First-principles data

transition-state theory on r2SCAN+rVV10 predicts that the reaction [C3H2N2]H* + Ru(EtCp)2 → [C3H2N2]Ru(EtCp)* + EtCpH (Ru(EtCp)2 = bis(ethylcyclopentadienyl)ruthenium) at a full inhibitor layer of imidazole (bound by imidazole → C3H3N2* + ½ H2; 6.1 per nm²) on pristine Cu(111) (at a gas pressure of 10 Pa, in a 1.48 nm² simulation cell) (remark: not checked against measurements; from a constrained structure, not a true saddle; the final products' energy is unknown; with estimated vibrations) has a common logarithm of the net per-site reaction rate in s⁻¹ at 150 °C, competition from other reactions ignored of -54.9, a common logarithm of the net per-site reaction rate in s⁻¹ at 250 °C, competition from other reactions ignored of -44.5 and a common logarithm of the net per-site reaction rate in s⁻¹ at 350 °C, competition from other reactions ignored of -37.4. transition-state theory on optB88-vdW//r2SCAN+rVV10 gives the reaction Ru(tmm)(CO)3 → Ru(tmm)(CO)2* + CO (Ru(tmm)(CO)3 = tricarbonyl(trimethylenemethane)ruthenium) at a full inhibitor layer of butanethiol (bound by BuSH + F* → C4H9S* + HF; 4.2 per nm²) on non-crystalline HfO₂ with an areal fluorine density of 6.7 atoms nm⁻² (at a gas pressure of 10 Pa, in a 1.19 nm² simulation cell) (remark: not checked against measurements; a higher saddle may lie on the way; a surface atom is drawn up, over an unknown barrier; an unconfirmed saddle; one patch of a glass that a learned potential made; the slab has a lower form; with estimated vibrations) a common logarithm of the net per-site reaction rate in s⁻¹ at 150 °C, competition from other reactions ignored of -27.1, a common logarithm of the net per-site reaction rate in s⁻¹ at 250 °C, competition from other reactions ignored of -22.1 and a common logarithm of the net per-site reaction rate in s⁻¹ at 350 °C, competition from other reactions ignored of -18.7. transition-state theory on optB88-vdW//r2SCAN+rVV10 gives the reaction LaCp3 → La(C5H5)2* + C5H5* (LaCp3 = tris(cyclopentadienyl)lanthanum) at a full inhibitor layer of butanethiol (bound by BuSH → C4H9S* + ½ H2; 5.6 per nm²) on pristine (100) surface of TiN (at a gas pressure of 10 Pa, in a 1.78 nm² simulation cell) (remark: not checked against measurements; a surface atom is drawn up, over an unknown barrier; from a constrained structure, not a true saddle; its electronic state is in doubt; the final products' energy is unknown; the inhibitors move aside, over an unknown barrier; the reference layer relaxed to a lower form; the top may be a constrained point on the way into the layer; with estimated vibrations) a common logarithm of the net per-site reaction rate in s⁻¹ at 150 °C, competition from other reactions ignored of -95.5, a common logarithm of the net per-site reaction rate in s⁻¹ at 250 °C, competition from other reactions ignored of -77.5 and a common logarithm of the net per-site reaction rate in s⁻¹ at 350 °C, competition from other reactions ignored of -65.2. transition-state theory on optB88-vdW//r2SCAN+rVV10 predicts that the reaction [C6H6N]* + Hf(NMe2)4 → NMe2* + [C6H6N]Hf(NMe2)3 (Hf(NMe2)4 = tetrakis(dimethylamido)hafnium) at a full inhibitor layer of aniline (bound by aniline → C6H6N* + ½ H2; 3.5 per nm²), less one molecule per cell, on O-precovered W(110) (θ = 0.5 ML, threefold hollows, 2×1 structure) (at a gas pressure of 10 Pa, in a 1.70 nm² simulation cell) (remark: not checked against measurements; from a constrained structure, not a true saddle; the separated products may be too high; with estimated vibrations) has a common logarithm of the net per-site reaction rate in s⁻¹ at 150 °C, competition from other reactions ignored of -18.9, a common logarithm of the net per-site reaction rate in s⁻¹ at 250 °C, competition from other reactions ignored of -16.6 and a common logarithm of the net per-site reaction rate in s⁻¹ at 350 °C, competition from other reactions ignored of -15.1.